First-principles data

gaseous TaCl4(OEt)⁻ (doublet, anion of: tetrachloro(ethoxo)tantalum) was studied in ωB97X-D3(BJ), where its largest ∠Cl–Ta–O equals 121 °.

gaseous TaCl4(acac) (name: (acetylacetonato)tetrachlorotantalum) was studied in ωB97X-D3(BJ), where its largest ∠Cl–Ta–O equals 170 ° and its O–Ta–O angle equals 80 °.

Within ωB97X-D3(BJ), gaseous TaCl3(OEt)⁻ (singlet, anion of: trichloro(ethoxo)tantalum) is found to have a largest ∠Cl–Ta–O of 174 °.

Within ωB97X-D3(BJ), gaseous TaCl4(OtBu)⁻ (doublet, anion of: (tert-butoxo)tetrachlorotantalum) is found to have a largest ∠Cl–Ta–O of 119 °.

Within ωB97X-D3(BJ), gaseous TaCl4(OH) (name: tetrachloro(hydroxo)tantalum) is found to have a largest ∠Cl–Ta–O of 120 °.

Within ωB97X-D3(BJ), gaseous TaCl4(OH)⁻ (doublet, anion of: tetrachloro(hydroxo)tantalum) is found to have a largest ∠Cl–Ta–O of 123 °.